Calculated properties

Mo2FePt in P4/mmm, No. 123 by r2SCAN meta-GGA → field gradient Vzz (Pt) -5.17 ×10²¹ V/m², field gradient's asymmetry (Pt) 0.00
VMnAl in P4/nmm by r2SCAN + SOC → orbital moments (spins along c, Mn) 0.014 μB, orbital moments (spins along a, Mn) 0.012 μB
SrSn3S4 in Pm, No. 6, F on the S site (F(S)), site 1a at 0.92 0 0.74 by HSE06 hybrid DFT → transition level above valence band (+1/-1) 0.85 eV, transition level below conduction band (+1/-1) 0.23 eV
Fe6NiPd5 in Immm, No. 71 by r2SCAN + SOC → orbital moments (spins along b, Ni) 0.049 μB, orbital moments (spins along c, Ni) 0.052 μB
Mn2PdAu9 in P4/mmm, No. 123 by r2SCAN + SOC → magnetic anisotropy constant -0.45 MJ/m³, magnetic anisotropy energy -0.29 meV per magnetic atom
YPt4Sn12 in Im-3, No. 204 by r2SCAN meta-GGA → field gradient Vzz (Pt) 8.56 ×10²¹ V/m², field gradient's asymmetry (Pt) 0.00
Ba3P6O6N8 in P-3, interstitial N by r2SCAN with HSE06 band edges (remark: further charges may be stable) → transition level above valence band (-1/-2) 2.03 eV, transition level below conduction band (-1/-2) 4.00 eV
CrMn2CoN in P4/mmm, No. 123 by r2SCAN meta-GGA → field gradient Vzz (N) -1.84 ×10²¹ V/m², field gradient's asymmetry (N) 0.00, quadrupole coupling size (N) 0.909 MHz, highest NQR line (N) 0.681 MHz